Calculated properties

We ran rev-vdW-DF2 on the band of the torsion of OH bonded to Si (one mode per cell) at the reacting site after the step O-H* + Hf(NEtMe)4 → O-Hf(NEtMe)3* + HNEtMe on (OH + H)/Si(100)-(2×1) with one pair on every dimer and all pairs oriented alike along the row (1.2 nm² supercell) (remark: not checked against measurements; the product may have lower forms) and found that its IR band intensity per simulation cell (electric field along the surface normal) is 0.3 km/mol.
We ran GGA-PBEsol on the band of the O-H stretch of hydrogen-bonded OH bonded to two Hf (2 modes per cell) at the reacting site before the step O-H* + HfCl4 → O-HfCl3* + HCl on HfO2(-111) (monoclinic, hydroxylated, terminal OH 2.3/nm², bridging OH 2.3/nm²) (1.3 nm² supercell) (remark: not checked against measurements) and found that its IR band intensity per simulation cell (electric field along the surface normal) is 92 km/mol.